Simulation summary

Q: What does r²SCAN give for Pt2InSn2 (P6_3/mmc, No. 194)?
A: The volume is 21 Å^3/atom.